rhombohedral NaCuClI (R3m) (at 2 GPa) was studied in DFT (PBE), where its mass per unit volume equals 4.020 g/cm^3 and its mean nearest-neighbor separation equals 2.498 angstrom.
Within DFT (PBEsol), rhombohedral AgAu₃O₂ (R3̄m) (-1.5% biaxial strain in the (0001) plane) is found to have a lowest ω_opt(Γ) (< 0 if imaginary) of 65.73 cm-1.
rhombohedral BiSbSeTe₂ (R3m) was studied in PBE+D3, where its bulk elastic modulus equals 26 GPa.
Within PBE+D3(BJ), trigonal NbWMo₂S₈ (P3m1) (-0.75% uniaxial strain along [1-100]) is found to have a volume of 17.5 Å³/atom.
orthorhombic GaB₃N₂P₂ (Imm2) was studied in r²SCAN+rVV10, where its calculated band-gap energy equals 1.54 eV.
Within PBE+U, triclinic Li₄Mn₃O₆ (P1) is found to have an E_form of -2.09 eV atom⁻¹.
GaSb (-2.4% uniaxial strain along [001]) was studied in DFT (PBE), where its elastic strain energy equals 2.681 meV/atom and its uniaxial normal stress (compression negative) equals -1.215 GPa.
Within r2SCAN meta-GGA, a 2D form of Zr₂S₃Se (+0.8% biaxial strain in its plane) is found to have a CBM depth below vacuum of 5.74 eV.
Within DFT (PBEsol), orthorhombic VTa₂NbO₈ (Cmm2) (+1% biaxial strain in the (001) plane) is found to have a DOS within ~0.4 eV of EF of 0.392 states/eV per atom, a spin polarization near EF of 28.47 %, a maximum spin magnetic moment on a single atom of 1.960 Bohr magnetons, an elastic strain energy of 2.410 meV/atom and an average of the two in-plane principal stresses (tension taken as positive) of 3.494 GPa.
monoclinic GeSi₃ (P2/m) (+2.4% biaxial strain in the (001) plane, other dimensions held) was studied in r2SCAN meta-GGA, where its lowest ω_opt(Γ) (< 0 if imaginary) equals 90.19 cm-1.
Within HSE06 hybrid DFT, tetragonal Ba₂ZrPbO₆ (P4/mmm) is found to have a calculated band-gap energy of 2.39 eV.
orthorhombic FePt₂Ni (Cmmm) (+2% biaxial strain in the (001) plane) was studied in DFT (PBEsol) (remark: doubtful), where its elastic strain energy equals 13.46 meV/atom.